Simulation summary

Within DFT-r2SCAN, La3Ni4Sb4 (space group Immm, no. 71) is found to have a calculated band gap with spin-orbit coupling of 0.00 eV.
Within DFT-r2SCAN, Ta3Cr8Si8 (space group Pnma, no. 62) is found to have a states at the Fermi level per eV per atom of its element (Ta 5d) of 0.55, a states at the Fermi level per eV per atom of its element (Cr 3d) of 0.91 and a states at the Fermi level per eV per atom of its element (Si 3p) of 0.097.
Within DFT-r2SCAN, Ag3Ga8Al2 (space group C2/m, no. 12) is found to have an electrons per atom (filled shells, Al 3p) of 1.9 and a band centre from the Fermi level (filled shells, Al 3p) of -4.57 eV.
Within DFT-r2SCAN, CaYPtSi3 (space group Imm2, no. 44) is found to have an electrons per atom (filled shells, Y 4d) of 2.2, a band centre from the Fermi level (filled shells, Y 4d) of -2.64 eV, an electrons per atom (filled shells, Pt 5d) of 9.1, a band centre from the Fermi level (filled shells, Pt 5d) of -3.82 eV, an electrons per atom (filled shells, Si 3p) of 3.1 and a band centre from the Fermi level (filled shells, Si 3p) of -3.58 eV.